Simulation summary

crystal	symmetry	expt.	theory	result
α-SrTa2O6	-	SrTa2O6 (phase not stated): static permittivity = 110	r²SCAN	static dielectric constant ε_0 46
Zr2Se	Pnnm	-	r²SCAN	width of the photon-energy range with indefinite permittivity 0.00 eV; C* 3; L* 77; redness (a*) 0.00; CIE b* 3; smallest eigenvalue of the plasma frequency tensor 1.59 eV